Simulation summary

1. Hf/3C-SiC(001): DFT (r2SCAN) interfacial energy 0.45 J/m2
2. ScGa/InP(110): DFT (r2SCAN) interfacial energy -0.90 J/m2
3. Pt₃In/AlGaN₂(0001̄): DFT (r2SCAN) interfacial energy 1.53 J/m2
4. VPt₃/AlGaAs₂(110): DFT (r2SCAN) interfacial energy 0.47 J/m2
5. Ca₅Ge₃/Si(110): DFT (r2SCAN) interfacial energy 0.52 J/m2
6. ScZn on Si(110): DFT (r2SCAN) interfacial energy -0.10 J/m2
7. NbPtSi/β-Ga₂O₃(001): DFT (r2SCAN) interfacial energy 1.80 J/m2
8. Hf₂Pd/ZnO(0001̄): DFT (r2SCAN) interfacial energy -4.36 J/m2
9. Ta₅Si₃/Si(001), with segregated Sn: DFT (r2SCAN) interfacial energy 1.64 J/m2
10. Ni3B on AlGaN2(000-1): DFT (r2SCAN) interfacial energy 2.28 J/m2
11. TiRu on AlAs(110): DFT (r2SCAN) interfacial energy 1.41 J/m2
12. YNi3 on ZnO(000-1): DFT (r2SCAN) interfacial energy -2.73 J/m2
13. HfZn₂/AlGaN₂(0001̄): DFT (r2SCAN) interfacial energy -0.35 J/m2
14. Ni₂Si/CdZnTe₂(110): DFT (r2SCAN) interfacial energy 1.41 J/m2
15. Ca₅Si₃/SiGe(110): DFT (r2SCAN) interfacial energy 0.17 J/m2
16. SrSi on Si(001), with segregated In: DFT (r2SCAN) interfacial energy 0.41 J/m2
17. CaSi on ZnO(000-1): DFT (r2SCAN) interfacial energy -3.71 J/m2
18. Ag₃Sn/ZnTe(001): DFT (r2SCAN) interfacial energy 0.59 J/m2
19. HfH₂/GaP(110): DFT (r2SCAN) interfacial energy 0.80 J/m2
20. Nb₃Au/diamond(001): DFT (r2SCAN) interfacial energy 3.31 J/m2
21. Ni₅Ga₃/InAs(110): DFT (r2SCAN) interfacial energy 1.03 J/m2
22. TiCr2 on InGaP2(001): DFT (r2SCAN) interfacial energy -0.20 J/m2
23. ZrRuSi/ZnS(110): DFT (r2SCAN) interfacial energy 0.70 J/m2
24. Ir₂Si/AlN(101̄0): DFT (r2SCAN) interfacial energy 1.75 J/m2